Relaxed structures from a DFT study of these cases, among others:
- the reaction O(surface) + 2 HF(g) → 2 F(surface) + H2O(g) on initially bare α-Al2O3(0001), after replacing 0.7 O per nm² by 2 F each
- the reaction O(surface) + F2(g) → 2 F(surface) + 1/2 O2(g) on initially bare α-Al2O3(0001), after replacing 0.7 O per nm² by 2 F each
- the reaction O(surface) + 2 HF(g) → 2 F(surface) + H2O(g) on initially bare α-Al2O3(0001), after replacing 2.9 O per nm² by 2 F each
- the reaction O(surface) + F2(g) → 2 F(surface) + 1/2 O2(g) on initially bare α-Al2O3(0001), after replacing 2.9 O per nm² by 2 F each
- the removal of one surface atom as AlF3(g) on initially bare α-Al2O3(0001), after replacing 2.9 O per nm² by 2 F each
- the reaction O(surface) + 2 HF(g) → 2 F(surface) + H2O(g) on initially bare α-Al2O3(0001), after replacing 5.1 O per nm² by 2 F each
- the reaction O(surface) + F2(g) → 2 F(surface) + 1/2 O2(g) on initially bare α-Al2O3(0001), after replacing 5.1 O per nm² by 2 F each
- the removal of one surface atom as AlF3(g) on initially bare α-Al2O3(0001), after replacing 5.1 O per nm² by 2 F each

They can include metastable forms and reference structures, such as a clean host or a free molecule. Learned potentials proposed many of the starting structures, and made any amorphous part.

The surface at one coverage (Al56F2O83), relaxed in r2SCAN+rVV10 with the first 35 atoms held:
141
Lattice="12.5758 0 0 -6.2879 10.891 0 0 0 26" pbc="T T F"
Al 0.001 0 2
Al 8.085 1.556 2
Al 3.594 3.112 2
Al -0.897 4.668 2
Al 7.187 6.224 2
Al 2.696 7.78 2
Al -1.796 9.335 2
O 11.002 0.59 2.137
O 1.299 1.069 2.137
O 3.871 1.453 2.137
O 6.511 2.146 2.137
O 9.383 2.625 2.137
O -0.621 3.009 2.137
O 2.019 3.702 2.137
O 4.892 4.181 2.137
O 7.464 4.565 2.137
O -2.472 5.258 2.137
O 0.401 5.737 2.137
O 2.972 6.121 2.137
O 5.612 6.814 2.137
O -4.091 7.293 2.137
O -1.519 7.677 2.137
O 1.121 8.369 2.137
O 3.994 8.848 2.137
O 6.565 9.233 2.137
O -3.37 9.925 2.137
O -0.498 10.404 2.137
O 2.074 10.789 2.137
Al 5.391 1.038 3.002
Al 0.899 2.594 3.002
Al 8.984 4.149 3.002
Al 4.492 5.705 3.002
Al 0.001 7.261 3.002
Al -4.491 8.817 3.002
Al 3.594 10.373 3.002
Al 2.698 0.52 3.282
Al 10.779 2.077 3.284
Al 6.287 3.632 3.286
Al 1.798 5.183 3.283
Al -2.694 6.741 3.282
Al 5.392 8.296 3.279
Al 0.897 9.855 3.283
O 4.28 0.06 4.28
O 6.796 0.557 4.284
O 9.592 0.931 4.285
O -0.217 1.621 4.281
O 2.299 2.117 4.281
O 5.103 2.482 4.274
O 7.869 3.174 4.282
O 10.382 3.672 4.283
O 0.607 4.046 4.282
O 3.374 4.733 4.282
O 5.892 5.231 4.279
O 8.695 5.603 4.281
O -1.115 6.285 4.283
O 1.396 6.78 4.276
O 4.203 7.16 4.275
O 6.976 7.846 4.275
O -3.085 8.342 4.28
O -0.286 8.711 4.282
O 2.485 9.394 4.286
O 4.994 9.895 4.288
O -4.774 10.273 4.275
Al 2.692 7.764 5.146
Al 0.009 0.011 5.166
Al 8.082 1.559 5.179
Al 3.598 3.11 5.175
Al -0.902 4.667 5.179
Al 7.185 6.227 5.171
Al -1.789 9.339 5.178
Al 5.388 1.039 5.588
Al 0.901 2.601 5.589
Al 8.974 4.152 5.589
Al 4.487 5.691 5.614
Al -0.01 7.255 5.588
Al -4.468 8.818 5.572
Al 3.592 10.374 5.581
O 4.704 4.058 6.444
O 6.592 9.457 6.444
O 8.38 0.092 6.491
O 11.171 0.473 6.485
O 1.108 0.978 6.479
O 3.878 1.654 6.479
O 6.683 2.029 6.483
O 9.193 2.529 6.479
O -0.615 3.217 6.482
O 2.19 3.593 6.477
O 7.46 4.78 6.473
O -2.305 5.147 6.481
O 0.217 5.645 6.487
O 2.976 6.349 6.474
O 5.778 6.726 6.452
O 8.289 7.207 6.479
O -1.516 7.883 6.48
O 1.292 8.263 6.465
O 3.822 8.728 6.496
O -3.193 9.816 6.476
O -0.681 10.308 6.48
Al 5.453 8.33 7.347
Al 2.697 0.522 7.477
Al 10.772 2.083 7.479
Al 6.26 3.652 7.481
Al 1.822 5.179 7.495
Al -2.713 6.741 7.477
Al 0.892 9.854 7.478
Al 2.65 7.764 7.696
Al -0.004 0.008 7.757
Al 8.074 1.567 7.762
Al 3.595 3.134 7.755
Al -0.898 4.672 7.761
Al 7.138 6.21 7.761
Al -1.804 9.33 7.762
O 6.965 0.441 8.628
O 9.599 1.141 8.627
O -0.405 1.522 8.632
O 2.47 2.007 8.617
O 5.105 2.696 8.632
O 7.673 3.092 8.622
O -2.031 3.567 8.624
O 0.62 4.253 8.631
O 3.222 4.665 8.593
O 5.996 5.133 8.584
O 8.676 5.816 8.623
O -1.307 6.194 8.63
O 1.586 6.678 8.629
F 4.19 7.246 8.631
O 6.733 7.755 8.594
O -2.935 8.226 8.625
O -0.275 8.908 8.621
O 2.321 9.262 8.62
O 5.148 9.733 8.578
O -4.78 10.461 8.616
O -2.197 10.856 8.626
Al 3.589 10.372 8.738
Al 5.387 1.038 8.777
Al 0.897 2.594 8.789
Al 8.97 4.161 8.79
Al 0 7.25 8.795
Al -4.516 8.799 8.778
Al 4.501 5.556 9.326
F 4.469 5.828 10.953

The surface at one coverage (Al56F8O80), relaxed in r2SCAN+rVV10 with the first 35 atoms held:
144
Lattice="12.5758 0 0 -6.2879 10.891 0 0 0 26" pbc="T T F"
Al 0.001 0 2
Al 8.085 1.556 2
Al 3.594 3.112 2
Al -0.897 4.668 2
Al 7.187 6.224 2
Al 2.696 7.78 2
Al -1.796 9.335 2
O 11.002 0.59 2.137
O 1.299 1.069 2.137
O 3.871 1.453 2.137
O 6.511 2.146 2.137
O 9.383 2.625 2.137
O -0.621 3.009 2.137
O 2.019 3.702 2.137
O 4.892 4.181 2.137
O 7.464 4.565 2.137
O -2.472 5.258 2.137
O 0.401 5.737 2.137
O 2.972 6.121 2.137
O 5.612 6.814 2.137
O -4.091 7.293 2.137
O -1.519 7.677 2.137
O 1.121 8.369 2.137
O 3.994 8.848 2.137
O 6.565 9.233 2.137
O -3.37 9.925 2.137
O -0.498 10.404 2.137
O 2.074 10.789 2.137
Al 5.391 1.038 3.002
Al 0.899 2.594 3.002
Al 8.984 4.149 3.002
Al 4.492 5.705 3.002
Al 0.001 7.261 3.002
Al -4.491 8.817 3.002
Al 3.594 10.373 3.002
Al 2.699 0.521 3.284
Al 10.781 2.078 3.282
Al 6.285 3.628 3.285
Al 1.795 5.185 3.286
Al -2.692 6.74 3.283
Al 5.39 8.297 3.27
Al 0.897 9.856 3.28
O 4.283 0.063 4.288
O 6.786 0.557 4.289
O 9.597 0.944 4.279
O -0.216 1.626 4.276
O 2.299 2.119 4.286
O 5.105 2.484 4.283
O 7.875 3.178 4.284
O 10.387 3.673 4.292
O 0.61 4.042 4.285
O 3.373 4.726 4.287
O 5.892 5.219 4.271
O 8.702 5.6 4.279
O -1.12 6.287 4.294
O 1.394 6.778 4.275
O 4.2 7.154 4.269
O 6.976 7.841 4.272
O -3.089 8.335 4.284
O -0.292 8.709 4.281
O 2.475 9.405 4.264
O 4.996 9.904 4.27
O -4.77 10.273 4.271
Al 0.01 0.017 5.144
Al 7.193 6.214 5.145
Al 2.682 7.777 5.137
Al 8.076 1.569 5.17
Al 3.599 3.098 5.181
Al -0.894 4.665 5.196
Al -1.791 9.334 5.153
Al 5.388 1.037 5.641
Al 0.897 2.615 5.596
Al 9 4.146 5.597
Al 4.466 5.675 5.594
Al -0.024 7.237 5.623
Al -4.464 8.812 5.592
Al 3.599 10.405 5.574
O 8.368 0.132 6.426
O 5.791 6.696 6.404
O 1.28 8.271 6.44
O 3.783 8.755 6.402
O 6.57 9.453 6.405
O -3.178 9.836 6.448
O 11.189 0.469 6.483
O 1.115 0.982 6.467
O 3.874 1.664 6.488
O 6.696 2.03 6.487
O 9.201 2.522 6.507
O -0.613 3.205 6.505
O 2.195 3.601 6.51
O 4.706 4.058 6.458
O 7.477 4.768 6.468
O -2.308 5.149 6.503
O 0.214 5.616 6.469
O 2.975 6.35 6.48
O 8.285 7.197 6.493
O -1.532 7.902 6.507
O -0.674 10.269 6.51
Al 5.372 8.299 7.15
Al 0.963 9.876 7.304
Al 2.694 0.537 7.445
Al 6.288 3.63 7.443
Al 10.768 2.048 7.514
Al 1.799 5.212 7.516
Al -2.695 6.757 7.535
Al 7.173 6.213 7.719
Al 2.641 7.78 7.723
Al -1.86 9.329 7.709
Al -6.273 10.886 7.718
Al 8.066 1.546 7.769
Al 3.601 3.127 7.768
Al -0.898 4.691 7.781
F 6.95 0.362 8.501
O 2.255 9.329 8.54
F -2.196 10.833 8.55
O -0.393 1.49 8.641
O 2.494 1.995 8.628
F 5.126 2.718 8.553
O 7.659 3.063 8.633
O -2.035 3.553 8.64
O 6.026 5.125 8.56
O 8.671 5.816 8.646
O -1.276 6.235 8.618
O 1.533 6.708 8.604
O 4.248 7.417 8.564
O 6.709 7.777 8.569
O 5.161 9.713 8.562
O -4.753 10.443 8.558
O 9.574 1.042 8.655
O 0.628 4.248 8.652
O 3.26 4.681 8.66
O -2.978 8.286 8.671
F -0.324 8.834 8.658
Al 0.906 2.58 8.774
Al 8.959 4.146 8.785
Al 4.531 5.739 9.13
Al -4.545 8.845 9.138
Al 3.557 10.297 9.119
Al 0.018 7.131 9.335
Al 5.374 8.302 9.808
F 5.1 6.676 10.64
F 6.926 8.875 10.644
F 4.084 9.353 10.629
F 0.009 7.37 10.965

The surface at one coverage (Al56F14O77), relaxed in r2SCAN+rVV10 with the first 35 atoms held:
147
Lattice="12.5758 0 0 -6.2879 10.891 0 0 0 26" pbc="T T F"
Al 0.001 0 2
Al 8.085 1.556 2
Al 3.594 3.112 2
Al -0.897 4.668 2
Al 7.187 6.224 2
Al 2.696 7.78 2
Al -1.796 9.335 2
O 11.002 0.59 2.137
O 1.299 1.069 2.137
O 3.871 1.453 2.137
O 6.511 2.146 2.137
O 9.383 2.625 2.137
O -0.621 3.009 2.137
O 2.019 3.702 2.137
O 4.892 4.181 2.137
O 7.464 4.565 2.137
O -2.472 5.258 2.137
O 0.401 5.737 2.137
O 2.972 6.121 2.137
O 5.612 6.814 2.137
O -4.091 7.293 2.137
O -1.519 7.677 2.137
O 1.121 8.369 2.137
O 3.994 8.848 2.137
O 6.565 9.233 2.137
O -3.37 9.925 2.137
O -0.498 10.404 2.137
O 2.074 10.789 2.137
Al 5.391 1.038 3.002
Al 0.899 2.594 3.002
Al 8.984 4.149 3.002
Al 4.492 5.705 3.002
Al 0.001 7.261 3.002
Al -4.491 8.817 3.002
Al 3.594 10.373 3.002
Al 2.691 0.519 3.286
Al 10.782 2.072 3.286
Al 6.289 3.628 3.275
Al 1.798 5.184 3.276
Al -2.694 6.745 3.279
Al 5.395 8.304 3.282
Al 0.9 9.854 3.278
O 4.277 0.066 4.286
O 6.79 0.547 4.272
O 9.6 0.927 4.284
O -0.216 1.623 4.284
O 2.303 2.112 4.277
O 5.108 2.49 4.287
O 7.867 3.168 4.286
O 10.379 3.662 4.281
O 0.607 4.042 4.279
O 3.381 4.736 4.27
O 5.898 5.233 4.272
O 8.696 5.594 4.274
O -1.116 6.291 4.265
O 1.404 6.793 4.278
O 4.216 7.162 4.278
O 6.971 7.854 4.27
O -3.094 8.342 4.27
O -0.28 8.715 4.289
O 2.483 9.398 4.281
O 4.992 9.895 4.296
O -4.779 10.271 4.284
Al 8.094 1.532 5.15
Al 7.197 6.245 5.126
Al 2.704 7.793 5.139
Al 0.003 0.003 5.188
Al 3.588 3.113 5.167
Al -0.909 4.668 5.155
Al -1.817 9.326 5.16
Al 5.373 1.015 5.602
Al 0.876 2.578 5.609
Al 8.989 4.129 5.608
Al 4.53 5.729 5.588
Al -0.012 7.275 5.589
Al -4.496 8.849 5.635
Al 3.625 10.376 5.637
O 6.712 1.97 6.438
O 2.214 3.584 6.433
O 4.703 4.105 6.445
O -2.291 5.149 6.437
O 0.21 5.638 6.41
O 2.984 6.325 6.421
O 8.326 7.201 6.437
O -1.523 7.9 6.449
O 8.361 0.061 6.469
O 11.201 0.508 6.489
O 1.123 0.965 6.463
O 3.911 1.689 6.501
O 9.185 2.505 6.491
O -0.623 3.233 6.51
O 7.434 4.773 6.461
O 5.826 6.73 6.461
O 1.333 8.25 6.506
O 3.808 8.723 6.501
O 6.567 9.454 6.492
O -3.176 9.834 6.475
O -0.695 10.292 6.474
Al 6.281 3.536 7.207
Al 1.788 5.167 7.183
Al 2.701 0.556 7.423
Al -2.682 6.727 7.424
Al 0.841 9.831 7.35
Al 5.388 8.329 7.5
Al 10.784 2.074 7.554
Al 8.126 1.518 7.733
Al -0.956 4.666 7.742
Al 7.258 6.316 7.657
Al 2.782 7.694 7.712
Al -1.783 9.341 7.742
Al -0.004 0.008 7.774
Al 3.662 3.099 7.821
F 7.044 0.353 8.531
O 8.696 5.81 8.549
O -1.288 6.231 8.545
F 6.794 7.764 8.543
F -2.876 8.217 8.54
F -4.738 10.519 8.538
O 9.605 1.079 8.624
O 2.482 2.008 8.596
O 5.236 2.98 8.625
O 7.632 3.09 8.585
O 0.661 4.302 8.569
F 6.037 5.359 8.6
O 1.57 6.64 8.578
O 4.252 7.264 8.646
O -0.229 8.883 8.609
O 5.157 9.791 8.617
F -2.252 10.821 8.557
O -0.323 1.571 8.68
O 10.48 3.603 8.665
O 3.133 4.683 8.659
F 2.423 9.294 8.653
Al -0.03 7.239 9.117
Al 0.971 2.616 9.152
Al 8.926 4.21 9.16
Al 3.735 10.448 9.355
Al 4.4 5.705 9.453
Al 1.707 5.211 9.846
Al 6.344 3.245 10
F 7.938 4.205 10.635
F 5.271 4.647 10.641
F 0.406 6.275 10.618
F 1.451 3.565 10.662
F 3.079 5.912 10.747
F 3.513 10.259 10.969
F 6.345 2.062 11.134

The surface at one coverage (Al56F14O77), relaxed in r2SCAN+rVV10 with the first 35 atoms held:
147
Lattice="12.5758 0 0 -6.2879 10.891 0 0 0 26" pbc="T T F"
Al 0.001 0 2
Al 8.085 1.556 2
Al 3.594 3.112 2
Al -0.897 4.668 2
Al 7.187 6.224 2
Al 2.696 7.78 2
Al -1.796 9.335 2
O 11.002 0.59 2.137
O 1.299 1.069 2.137
O 3.871 1.453 2.137
O 6.511 2.146 2.137
O 9.383 2.625 2.137
O -0.621 3.009 2.137
O 2.019 3.702 2.137
O 4.892 4.181 2.137
O 7.464 4.565 2.137
O -2.472 5.258 2.137
O 0.401 5.737 2.137
O 2.972 6.121 2.137
O 5.612 6.814 2.137
O -4.091 7.293 2.137
O -1.519 7.677 2.137
O 1.121 8.369 2.137
O 3.994 8.848 2.137
O 6.565 9.233 2.137
O -3.37 9.925 2.137
O -0.498 10.404 2.137
O 2.074 10.789 2.137
Al 5.391 1.038 3.002
Al 0.899 2.594 3.002
Al 8.984 4.149 3.002
Al 4.492 5.705 3.002
Al 0.001 7.261 3.002
Al -4.491 8.817 3.002
Al 3.594 10.373 3.002
Al 2.7 0.52 3.287
Al 10.782 2.078 3.275
Al 6.284 3.63 3.279
Al 1.797 5.186 3.287
Al -2.692 6.741 3.282
Al 5.389 8.295 3.273
Al 0.897 9.854 3.281
O 4.284 0.056 4.293
O 6.785 0.548 4.282
O 9.598 0.938 4.274
O -0.216 1.622 4.282
O 2.295 2.113 4.294
O 5.101 2.479 4.275
O 7.866 3.183 4.261
O 10.389 3.679 4.28
O 0.616 4.042 4.283
O 3.372 4.729 4.281
O 5.887 5.223 4.26
O 8.703 5.606 4.277
O -1.118 6.294 4.289
O 1.395 6.785 4.284
O 4.2 7.158 4.268
O 6.98 7.844 4.278
O -3.088 8.332 4.287
O -0.288 8.709 4.291
O 2.476 9.403 4.274
O 4.998 9.901 4.273
O -4.766 10.271 4.279
Al 0.018 0.009 5.141
Al 8.062 1.572 5.136
Al 7.182 6.212 5.149
Al 3.603 3.102 5.171
Al -0.889 4.678 5.165
Al 2.689 7.773 5.157
Al -1.79 9.326 5.161
Al 5.377 1.026 5.643
Al 0.921 2.611 5.633
Al 8.984 4.182 5.594
Al 4.473 5.68 5.591
Al -0.011 7.25 5.636
Al -4.466 8.793 5.604
Al 3.589 10.385 5.573
O 8.381 0.148 6.439
O 9.182 2.526 6.411
O 4.702 4.057 6.442
O 7.459 4.783 6.429
O 5.796 6.698 6.395
O 3.794 8.761 6.419
O 6.562 9.452 6.427
O 11.195 0.47 6.47
O 1.088 0.977 6.503
O 3.856 1.656 6.479
O 6.687 2.027 6.457
O -0.617 3.21 6.47
O 2.206 3.604 6.507
O -2.287 5.133 6.502
O 0.225 5.612 6.459
O 2.981 6.36 6.475
O 8.299 7.183 6.509
O -1.524 7.89 6.524
O 1.295 8.289 6.473
O -3.182 9.825 6.454
O -0.668 10.269 6.528
Al 10.731 2.077 7.224
Al 5.375 8.279 7.178
Al 0.984 9.893 7.347
Al 2.678 0.518 7.427
Al 6.29 3.635 7.417
Al 1.827 5.224 7.48
Al -2.691 6.723 7.566
Al 8.061 1.578 7.723
Al 3.575 3.135 7.749
Al -0.89 4.666 7.74
Al 7.2 6.184 7.73
Al -1.855 9.317 7.72
Al -6.271 10.868 7.737
Al 2.661 7.82 7.768
F 6.983 0.399 8.516
F 5.103 2.718 8.527
O 7.667 3.091 8.538
F 0.633 4.273 8.547
O 6.023 5.109 8.536
O 4.274 7.389 8.545
F -2.212 10.828 8.545
O 9.638 1.149 8.607
F -0.515 1.484 8.637
F 2.555 1.953 8.57
O 10.554 3.469 8.598
O 3.234 4.667 8.645
O -1.254 6.181 8.634
O 1.539 6.706 8.602
O 6.725 7.772 8.562
O 2.314 9.397 8.587
O -4.756 10.467 8.581
O 8.693 5.745 8.664
O -2.978 8.271 8.681
F -0.308 8.833 8.662
O 5.165 9.752 8.654
Al 8.926 4.101 9.132
Al 4.527 5.704 9.125
Al -4.541 8.855 9.163
Al 0.025 7.117 9.35
Al 3.587 10.344 9.364
Al 5.394 8.236 9.833
Al 10.676 2.171 9.989
F 9.281 3.23 10.639
F 5.143 6.572 10.611
F 10.346 0.555 10.749
F 6.961 8.822 10.657
F 4.049 9.014 10.669
F -0.706 2.706 10.993
F -0.004 7.404 10.964

The surface at one coverage (Al56F20O74), relaxed in r2SCAN+rVV10 with the first 35 atoms held:
150
Lattice="12.5758 0 0 -6.2879 10.891 0 0 0 26" pbc="T T F"
Al 0.001 0 2
Al 8.085 1.556 2
Al 3.594 3.112 2
Al -0.897 4.668 2
Al 7.187 6.224 2
Al 2.696 7.78 2
Al -1.796 9.335 2
O 11.002 0.59 2.137
O 1.299 1.069 2.137
O 3.871 1.453 2.137
O 6.511 2.146 2.137
O 9.383 2.625 2.137
O -0.621 3.009 2.137
O 2.019 3.702 2.137
O 4.892 4.181 2.137
O 7.464 4.565 2.137
O -2.472 5.258 2.137
O 0.401 5.737 2.137
O 2.972 6.121 2.137
O 5.612 6.814 2.137
O -4.091 7.293 2.137
O -1.519 7.677 2.137
O 1.121 8.369 2.137
O 3.994 8.848 2.137
O 6.565 9.233 2.137
O -3.37 9.925 2.137
O -0.498 10.404 2.137
O 2.074 10.789 2.137
Al 5.391 1.038 3.002
Al 0.899 2.594 3.002
Al 8.984 4.149 3.002
Al 4.492 5.705 3.002
Al 0.001 7.261 3.002
Al -4.491 8.817 3.002
Al 3.594 10.373 3.002
Al 2.699 0.52 3.287
Al 10.783 2.077 3.276
Al 6.285 3.631 3.284
Al 1.798 5.181 3.284
Al -2.689 6.746 3.277
Al 5.388 8.297 3.277
Al 0.896 9.852 3.276
O 4.286 0.067 4.281
O 6.789 0.56 4.284
O 9.592 0.936 4.278
O -0.215 1.618 4.279
O 2.3 2.107 4.286
O 5.111 2.49 4.289
O 7.859 3.185 4.278
O 10.378 3.676 4.282
O 0.613 4.033 4.279
O 3.384 4.729 4.28
O 5.89 5.237 4.286
O 8.7 5.607 4.277
O -1.12 6.286 4.277
O 1.4 6.772 4.264
O 4.215 7.154 4.281
O 6.974 7.846 4.279
O -3.091 8.334 4.282
O -0.285 8.713 4.272
O 2.477 9.401 4.269
O 4.994 9.894 4.275
O -4.774 10.268 4.283
Al 0.009 0.003 5.149
Al 8.066 1.565 5.146
Al 7.189 6.233 5.123
Al 2.694 7.758 5.144
Al 3.596 3.111 5.163
Al -0.893 4.669 5.167
Al -1.791 9.338 5.164
Al 5.384 1.042 5.636
Al 0.914 2.594 5.63
Al 8.976 4.185 5.602
Al 4.49 5.696 5.641
Al -0.002 7.228 5.598
Al -4.463 8.819 5.617
Al 3.584 10.37 5.576
O 11.198 0.476 6.433
O 9.17 2.526 6.419
O 7.445 4.798 6.443
O 0.204 5.597 6.429
O 1.315 8.234 6.411
O 3.764 8.743 6.423
O -3.157 9.829 6.44
O 8.37 0.128 6.464
O 1.092 0.962 6.501
O 3.877 1.664 6.485
O 6.697 2.018 6.513
O -0.646 3.209 6.456
O 2.219 3.582 6.467
O 4.729 4.077 6.488
O -2.3 5.146 6.496
O 2.979 6.324 6.468
O 5.803 6.753 6.506
O 8.31 7.182 6.49
O -1.487 7.914 6.458
O 6.562 9.423 6.455
O -0.654 10.3 6.483
Al 10.728 2.07 7.178
Al 5.295 8.372 7.321
Al 0.94 9.789 7.252
Al 2.689 0.486 7.427
Al 1.753 5.169 7.437
Al -2.607 6.8 7.443
Al 6.322 3.624 7.451
Al 7.184 6.227 7.644
Al 3.606 3.107 7.722
Al 2.667 7.723 7.744
Al 6.322 10.827 7.747
Al 8.097 1.594 7.751
Al -0.926 4.666 7.779
Al -1.739 9.318 7.774
F 3.146 4.584 8.545
F 8.705 5.723 8.498
F 4.259 7.412 8.5
F -2.201 10.841 8.534
F 7.075 0.364 8.625
O 9.695 1.131 8.578
F -0.455 1.545 8.579
F 2.57 1.954 8.56
F 5.12 2.813 8.57
O 7.706 3.112 8.596
O 0.61 4.214 8.583
F 6.163 5.148 8.555
O -1.276 6.243 8.59
O 1.562 6.634 8.564
O -2.942 8.246 8.583
O -0.176 8.905 8.64
O 2.301 9.325 8.588
O 5.12 9.753 8.553
O -4.741 10.444 8.583
O 10.502 3.507 8.696
F 6.931 7.738 8.66
Al 3.649 10.366 9.333
Al 0.076 7.085 9.374
Al -4.347 8.929 9.351
Al 8.878 3.983 9.565
Al 10.83 2.082 9.877
Al 0.867 9.739 10
Al 0.771 4.15 10.298
F 10.969 0.471 10.57
F 9.43 2.663 10.739
F 0.128 5.718 10.705
F 0.786 8.092 10.7
F 2.446 10.341 10.692
F -0.468 2.96 10.776
F 8.595 5.03 10.808
F -0.211 10.547 10.948
F -4.58 8.798 10.961
F 2.117 3.77 11.131

The surface at one coverage (Al56F20O74), relaxed in r2SCAN+rVV10 with the first 35 atoms held:
150
Lattice="12.5758 0 0 -6.2879 10.891 0 0 0 26" pbc="T T F"
Al 0.001 0 2
Al 8.085 1.556 2
Al 3.594 3.112 2
Al -0.897 4.668 2
Al 7.187 6.224 2
Al 2.696 7.78 2
Al -1.796 9.335 2
O 11.002 0.59 2.137
O 1.299 1.069 2.137
O 3.871 1.453 2.137
O 6.511 2.146 2.137
O 9.383 2.625 2.137
O -0.621 3.009 2.137
O 2.019 3.702 2.137
O 4.892 4.181 2.137
O 7.464 4.565 2.137
O -2.472 5.258 2.137
O 0.401 5.737 2.137
O 2.972 6.121 2.137
O 5.612 6.814 2.137
O -4.091 7.293 2.137
O -1.519 7.677 2.137
O 1.121 8.369 2.137
O 3.994 8.848 2.137
O 6.565 9.233 2.137
O -3.37 9.925 2.137
O -0.498 10.404 2.137
O 2.074 10.789 2.137
Al 5.391 1.038 3.002
Al 0.899 2.594 3.002
Al 8.984 4.149 3.002
Al 4.492 5.705 3.002
Al 0.001 7.261 3.002
Al -4.491 8.817 3.002
Al 3.594 10.373 3.002
Al 2.693 0.514 3.281
Al 10.782 2.073 3.275
Al 6.289 3.634 3.278
Al 1.797 5.19 3.275
Al -2.695 6.744 3.281
Al 5.392 8.296 3.287
Al 0.898 9.853 3.282
O 4.275 0.068 4.289
O 6.787 0.557 4.291
O 9.6 0.935 4.281
O -0.217 1.612 4.278
O 2.303 2.106 4.279
O 5.107 2.485 4.287
O 7.869 3.172 4.276
O 10.386 3.665 4.28
O 0.617 4.041 4.264
O 3.38 4.735 4.272
O 5.893 5.226 4.275
O 8.704 5.601 4.275
O -1.115 6.295 4.269
O 1.398 6.79 4.271
O 4.205 7.161 4.283
O 6.972 7.846 4.282
O -3.098 8.337 4.275
O -0.29 8.72 4.277
O 2.476 9.407 4.291
O 4.987 9.892 4.288
O -4.776 10.265 4.276
Al 8.09 1.554 5.141
Al 3.597 3.116 5.149
Al -0.889 4.679 5.15
Al -1.814 9.326 5.141
Al 7.193 6.236 5.165
Al 2.687 7.784 5.172
Al -6.278 10.872 5.156
Al 5.37 1.031 5.626
Al 0.91 2.572 5.584
Al 9.006 4.17 5.596
Al 4.5 5.723 5.6
Al -0.021 7.273 5.607
Al -4.502 8.804 5.65
Al 3.597 10.354 5.625
O -0.585 3.238 6.438
O 2.212 3.594 6.417
O 7.475 4.778 6.418
O 0.218 5.628 6.42
O 2.956 6.341 6.44
O 8.375 0.135 6.481
O 11.165 0.489 6.481
O 1.083 0.952 6.458
O 3.877 1.676 6.51
O 6.679 2.044 6.482
O 9.178 2.519 6.47
O 4.686 4.069 6.454
O -2.252 5.132 6.453
O 5.817 6.687 6.457
O 8.314 7.177 6.491
O -1.536 7.906 6.454
O 1.296 8.253 6.465
O 3.789 8.737 6.497
O 6.543 9.439 6.476
O -3.203 9.836 6.469
O -0.686 10.299 6.488
Al 10.815 2.131 7.247
Al 6.294 3.69 7.249
Al 1.784 5.187 7.234
Al 0.924 9.851 7.327
Al 2.656 0.548 7.441
Al 5.371 8.243 7.436
Al -2.667 6.693 7.48
Al 8.03 1.579 7.736
Al 3.526 3.098 7.749
Al -1.849 9.344 7.68
Al 6.248 10.881 7.734
Al -0.885 4.684 7.765
Al 7.251 6.199 7.766
Al 2.71 7.743 7.8
F 7.027 0.365 8.522
F -0.278 8.883 8.485
F 2.184 9.264 8.538
F 5.225 9.718 8.549
F -4.803 10.51 8.54
F 9.597 1.223 8.614
O -0.443 1.541 8.633
O 2.393 1.988 8.578
F 5.115 2.797 8.615
O 7.625 3.102 8.644
O 10.547 3.491 8.592
O 0.705 4.239 8.582
O 3.178 4.697 8.584
O 6.037 5.064 8.588
O 8.772 5.714 8.563
O -1.247 6.218 8.592
O 4.257 7.299 8.586
F 6.764 7.701 8.55
F -2.848 8.209 8.556
F -2.282 10.797 8.553
O 1.501 6.654 8.676
Al 0.948 2.614 9.367
Al 8.987 4.158 9.363
Al 4.477 5.736 9.358
Al -0.092 7.102 9.559
Al 1.844 5.171 9.867
Al 10.841 1.963 9.999
Al 6.363 3.645 10.011
F 1.957 3.568 10.613
F 7.741 4.589 10.629
F 3.159 6.057 10.64
F -0.284 2.741 10.692
F 9.584 3.032 10.687
F 5.068 4.66 10.702
F 0.457 5.792 10.735
F -0.509 8.122 10.783
F 10.731 0.594 10.903
F 6.29 2.3 10.955
